Computed values

formula & symmetry & system & functional & remark & result \\
\hline
triclinic HgGaAlS$_{3}$Se & P1 & - & MS2 & doubtful: it includes the strain energy of another functional's geometry & formation energy -0.75 eV per atom \\
monoclinic PbNbP$_{2}$O$_{8}$ & C2/m & - & DFT-r2SCAN & doubtful: a missing or small moment may come from starting with too little spin, or none & density of states within about 0.4 eV of the Fermi level 0.351 states/eV per atom \\
NdCu2Ge2 & I4/mmm & - & DFT-PBEsol & - & lowest optical phonon at the zone centre (negative if imaginary) 53.47 cm⁻¹ \\
Cu2InGa & P4/mmm & on the lattice of Ir2InGa & optPBE-vdW & - & lowest optical phonon at the zone centre (negative if imaginary) 66.30 cm⁻¹ \\